Crystal  System  Method  Remark  Electric quadrupole coupling constant C_Q of the O-17 nucleus [MHz]
glassy InGaZnO₄  O atom (bonded to 2 In and 1 Ga; to 3 In and 1 Ga without the defect; 3.70 Å from the defect) at an O vacancy (charge +2; the missing O was bonded to 3 In and 1 Ga; nearest metals In at 2.2 Å, Ga at 2.4 Å, In at 2.4 Å, In at 2.6 Å and Ga at 3.4 Å)  LAK on r2SCAN geometries  such values missed their lab check; a learned potential made the glass  4.33